{"formula": "Mn₃Ir (0001)", "sg": "P6₃/mmc", "case": "film 8.0 angstroms in thickness", "xc": "RPBE", "remark": "doubtful", "density of states N(E) averaged over approximately EF ± 0.2 eV [states/eV per atom]": 1.265}